{"formula": "PbZnS₂", "sg": "P3m1, #156", "xc": "r2SCAN+rVV10", "hole mass (harmonic mean over directions) [m_e]": 0.575}
{"formula": "MgCd₂S₃", "sg": "Imm2, #44", "xc": "GGA-PBEsol", "hole mass (harmonic mean over directions) [m_e]": 0.443}
{"formula": "LiVS₃", "sg": "R3c, #161", "xc": "GGA-PBE", "hole mass (harmonic mean over directions) [m_e]": 0.671}
{"formula": "Mg₄Zn₃O₇", "sg": "R-3m, #166", "case": "+2.25% uniaxial strain along [0001]", "xc": "DFT-LDA", "hole mass (harmonic mean over directions) [m_e]": 1.163}
{"formula": "LiBaTiNbO₆", "sg": "F-43m, #216", "xc": "WC", "remark": "doubtful", "hole mass (harmonic mean over directions) [m_e]": 1.429}
{"formula": "ScInO₃", "sg": "R32, #155", "xc": "optB86b-vdW", "remark": "doubtful", "hole mass (harmonic mean over directions) [m_e]": 1.391}
{"formula": "Sc₅InN₆", "sg": "P2/m, #10", "case": "+2.4% biaxial strain in the (001) plane", "xc": "r²SCAN", "hole mass (harmonic mean over directions) [m_e]": 0.471, "energy relative to the unstrained cell [meV/atom]": 19.39, "mean in-plane stress, positive in tension [GPa]": 10.73}
{"formula": "ordered Cd₀.₇₅Zn₀.₂₅S", "sg": "Pm, #6", "case": "+1% biaxial strain in the (001) plane, other dimensions held", "xc": "GGA-PBEsol", "hole mass (harmonic mean over directions) [m_e]": 0.312, "energy relative to the unstrained cell [meV/atom]": 1.673, "mean in-plane stress, positive in tension [GPa]": 1.419}
{"formula": "SnSi4C5", "sg": "R3m", "case": "-0.8% uniaxial strain along [0001]", "xc": "GFN1-xTB (tight binding)", "hole mass (harmonic mean over directions) [m_e]": 1.184, "energy relative to the unstrained cell [meV/atom]": 0.943, "uniaxial stress, positive in tension [GPa]": -3.240}
{"formula": "Ta₃VO₁₀", "sg": "Pm, #6", "case": "+3% biaxial strain in the (001) plane", "xc": "GGA-PBE", "hole mass (harmonic mean over directions) [m_e]": 2.833}
{"formula": "GaNbO₄", "sg": "C2/m, #12", "xc": "DFT-LDA", "remark": "doubtful", "hole mass (harmonic mean over directions) [m_e]": 2.748}
{"formula": "Al4AsSb3", "sg": "Amm2", "xc": "GGA-PBEsol", "hole mass (harmonic mean over directions) [m_e]": 0.195, "shear modulus (Hill average) [GPa]": 30.67, "Young's modulus (Hill average) [GPa]": 78.04, "Poisson's ratio (Hill average)": 0.272, "Vickers hardness (empirical estimate) [GPa]": 4.631}
{"formula": "Pb₂ZrTiO₆", "sg": "P4/mmm, #123", "case": "at 9 GPa", "xc": "GGA-PBE", "hole mass (harmonic mean over directions) [m_e]": 0.433}
{"formula": "ScBi2AlO6", "sg": "R3", "xc": "GGA-PBE", "hole mass (harmonic mean over directions) [m_e]": 2.739}
{"formula": "SnSi₅C₆", "sg": "P3m1, #156", "xc": "GFN1-xTB (tight binding)", "hole mass (harmonic mean over directions) [m_e]": 1.193}
{"formula": "MgSnO₂", "sg": "Pm, #6", "case": "at 7.5 GPa", "xc": "optB88-vdW", "hole mass (harmonic mean over directions) [m_e]": 2.710}
{"formula": "Hf₂ZrGeO₈", "sg": "P2/m, #10", "case": "-1.5% biaxial strain in the (001) plane, other dimensions held", "xc": "r²SCAN", "hole mass (harmonic mean over directions) [m_e]": 1.893, "energy relative to the unstrained cell [meV/atom]": 9.604, "mean in-plane stress, positive in tension [GPa]": -8.466}
{"formula": "ordered GaTe₀.₇₅Se₀.₂₅", "sg": "P3m1, #156", "xc": "r²SCAN", "hole mass (harmonic mean over directions) [m_e]": 0.254}
{"formula": "ordered In₀.₅Al₀.₅Sb", "sg": "Cm, #8", "case": "+1.5% biaxial strain in the (010) plane", "xc": "GGA-PBEsol", "remark": "doubtful: the gap is so narrow that the bands may be inverted", "hole mass (harmonic mean over directions) [m_e]": 0.057}
{"formula": "Al₄TeSe₂S", "sg": "P3, #143", "case": "+1% biaxial strain in the (0001) plane", "xc": "PBE+D3(BJ)", "hole mass (harmonic mean over directions) [m_e]": 0.442, "energy relative to the unstrained cell [meV/atom]": 1.624, "mean in-plane stress, positive in tension [GPa]": 1.046}
{"formula": "As₂Se₃", "case": "freestanding sheet, on the lattice of As2S3", "xc": "GGA-PBEsol", "hole mass (harmonic mean over directions) [m_e]": 0.406}
{"formula": "Sr₂BiNbO₆", "sg": "Pmm2, #25", "xc": "rVV10", "remark": "doubtful", "hole mass (harmonic mean over directions) [m_e]": 1.212}
{"formula": "ordered Hf₀.₂₅Ti₀.₇₅O₂", "sg": "C2/m, #12", "case": "-0.75% uniaxial strain along [001]", "xc": "r²SCAN", "hole mass (harmonic mean over directions) [m_e]": 2.458, "energy relative to the unstrained cell [meV/atom]": 0.290, "uniaxial stress, positive in tension [GPa]": -1.143}
{"formula": "18R-ZnS", "case": "-0.5% uniaxial strain along [0001]", "xc": "GGA-PBEsol", "hole mass (harmonic mean over directions) [m_e]": 0.386, "energy relative to the unstrained cell [meV/atom]": 0.230, "uniaxial stress, positive in tension [GPa]": -0.610, "observed": "unstrained ZnS (phase not stated): hole mass 0.58 m_e"}
{"formula": "Be₂PI", "sg": "P3m1, #156", "xc": "LDA (VWN)", "hole mass (harmonic mean over directions) [m_e]": 0.501}
{"formula": "YInAl₂O₆", "sg": "Cm, #8", "xc": "GGA-PBEsol", "remark": "doubtful", "hole mass (harmonic mean over directions) [m_e]": 3.944}
{"formula": "Sr₂HfTiO₆", "sg": "P4/mmm, #123", "case": "+4.5% biaxial strain in the (110) plane", "xc": "GGA-PBEsol", "hole mass (harmonic mean over directions) [m_e]": 1.370, "mean in-plane stress, positive in tension [GPa]": 14.16}
{"formula": "GeBi₃SbSe₇", "sg": "P3m1, #156", "xc": "r²SCAN", "hole mass (harmonic mean over directions) [m_e]": 0.272}
{"formula": "LiSbS₃", "sg": "R3c, #161", "xc": "r²SCAN", "hole mass (harmonic mean over directions) [m_e]": 0.807}
{"formula": "Ca₄ZnO₅", "sg": "I4/mmm, #139", "case": "+1.6% uniaxial strain along [001], other dimensions held", "xc": "GGA-PBE", "remark": "doubtful", "hole mass (harmonic mean over directions) [m_e]": 1.107}
{"formula": "HgZn3S4", "sg": "P3m1", "case": "-0.75% biaxial strain in the (0001) plane", "xc": "PW91", "hole mass (harmonic mean over directions) [m_e]": 0.411}
{"formula": "La₂YAl₃O₉", "sg": "P-3m1, #164", "case": "-0.8% uniaxial strain along [11-20]", "xc": "GGA-PBE", "remark": "doubtful", "hole mass (harmonic mean over directions) [m_e]": 0.883}